Q: What does CCSD(T)//PBE0-D3(BJ) give for the gas-phase reaction [La(vinyl)3]2 → 2 La(vinyl)3 (remark: not checked against measurements)?
A: The dissociation enthalpy (T = 298 K) is 205.0 kJ mol⁻¹.

Task: estimate the ωB97M-V//ωB97X-D3(BJ) result for gaseous TiBr2 (name: titanium dibromide).
Answer: ground state multiplicity M 3

Q: What does r2SCAN+rVV10 give for a C atom (bonded to 3 H and N) of intact adsorbed MeNH2 on clean (111) surface of rhodium (coverage 1.01 per nm²)?
A: The carbon–hydrogen bond length is 1.09 Å, the carbon–nitrogen bond length is 1.48 Å and the height h above the top non-H atom of the adsorbate-free slab is 3.0 Å.

Q: What does r2SCAN+rVV10 give for the band of the rock of AsH2 bonded to Ge (mixed with the wag of AsH2 bonded to Ge; one mode per cell) at the reacting site after the step AsH3(g) → AsH2* + H* (at two bonded surface atoms (bare Ge and bare Ge)) on otherwise H-covered Ge(110) (1.4 nm² cell) (remark: the product may have lower forms)?
A: The proportion of the band due to the named motion is 79 %.